DFT results

PET-OMat-S (machine-learned potential) run on GaCa₂Se₄ (P2₁/c, No. 14) finished: average volume per atom = 26.6 Å^3/atom
r²SCAN+SOC run on SnC (R3m, No. 160) finished: average volume per atom = 16.1 Å^3/atom